## TiMoZnAl [Pmmm], on the lattice of TiMoAuAl
DFT (LDA) results
theoretical E$_{gap}$: 0.00 eV